[r2SCAN] Ag4 Cu2 Y3 (C2/m, monoclinic): Drude plasma energy ħΩ_p = 4.40 eV, Fermi-surface rms average of v_F = 4.76 ×10⁵ m/s, figure of merit ρ_0λ = 13.3 ×10⁻¹⁶ Ω m², plasma frequency along the direction where it is lowest = 3.05 eV, maximum plasma energy ħω_p = 5.17 eV, ρ_0λ along the best axis = 10.6 ×10⁻¹⁶ Ω m²
[r2SCAN] Pt1 Ti5 (Cmmm, orthorhombic): electronic density of states at the Fermi level N(E_F) = 0.73 per eV per atom
[r2SCAN+rVV10] B1 Se2 (P21/c, monoclinic): number of 2p electrons per boron atom in filled states = 2.3, number of 4p electrons per selenium atom in filled states = 4.1, mean energy of the filled selenium 4p states measured from the valence band edge = -3.09 eV
[r2SCAN] Ag1 Sc4 (I4/mmm, tetragonal): EFG V_zz (Ag) = -2.69 ×10²¹ V/m², η of the EFG at Ag = 0.00
[r2SCAN] As1 Co1 P1 (P21, monoclinic): elastic stiffness constant C44 = 113 GPa, elastic stiffness constant C55 = 93.1 GPa, elastic stiffness constant C66 = 140 GPa, elastic stiffness constant C15 = 21.8 GPa, elastic stiffness constant C25 = -8.9 GPa, elastic stiffness constant C35 = -52.0 GPa
[r2SCAN] Ba3 Cl2 O5 Tm2 (I4/mmm, tetragonal): bulk-to-shear modulus ratio = 1.94, speed of longitudinal sound waves = 4.44 km s⁻¹, v_t = 2.45 km s⁻¹, Debye sound velocity v_D = 2.73 km s⁻¹, θ_D = 301 K, κ_L,min = 0.71 W/m-K
[r2SCAN+rVV10] S3 Sb16 (R-3m, rhombohedral): bare Drude plasma energy = 1.67 eV, minimum unscreened ħω_p over polarizations = 1.13 eV, lowest bulk plasmon energy = 16.49 eV, absorptance averaged over the solar spectrum in the opaque limit = 37 %, visible light transmission (VLT) through a 10 nm film = 10 %, width of the hyperbolic region = 0.00 eV
[r2SCAN] Ba2 Zn3 (Immm, orthorhombic): CIELAB lightness = 80, a* value = 1, CIELAB b* (+ yellow, − blue) = 13, chroma (C*_ab) = 13
[r2SCAN] K6 O9 Se2 (P41212, tetragonal): nearest-neighbour bond length d(Se–O) = 1.65 Å, nearest-neighbour bond length d(K–O) = 2.62 Å
[r2SCAN+U] O9 P2 Sr1 V2 (Pnma, orthorhombic): Bader volume averaged over Sr sites = 16.9 Å^3, Bader volume averaged over V sites = 8.4 Å^3, Bader volume averaged over P sites = 2.8 Å^3, Bader volume averaged over O sites = 15.2 Å^3
[r2SCAN] Ta2NbRh (P42/mmc): nearest-neighbour Nb–Nb distance = 2.55 Å, nearest-neighbour Ta–Ta distance = 2.57 Å, nearest-neighbour bond length d(Ta–Rh) = 2.86 Å
[r2SCAN] ordered Zr0.5Ti0.5Ni2 (F-43m, cubic): electronic density of states at the Fermi level N(E_F) = 1.04 per eV per atom